Computed values

reduced-density amorphous InGaZnO₄ (ρ = 5.53 g cm⁻³), O vacancy holding one H (charge 0; as H on metal; the missing O was bonded to 3 In and 1 Ga; nearest metals Ga at 1.9 Å, In at 2.6 Å, In at 2.6 Å, In at 3.2 Å and Ga at 3.2 Å) / r2SCAN (remark: not checked against measurements; a learned potential made the glass; this form is never the stable one in HSE06) / square root of the second central moment of the full EPR spectrum due to In, Ga and H hyperfine interactions: 461.3 mT / rms width of the whole ESR spectrum from In, Ga and H hyperfine coupling with the dominant nucleus omitted: 5.1 mT / PR_spin (fraction of cell, ≈170 atoms): 0.041